Simulation summary

TiSn3S6Se2 (C2, monoclinic) (+1.6% biaxial strain in the (100) plane) was studied in DFT (r2SCAN), where its longest S bond length in the first coordination shell equals 2.648 Å and its strain along the (100) plane normal equals -1.545 %.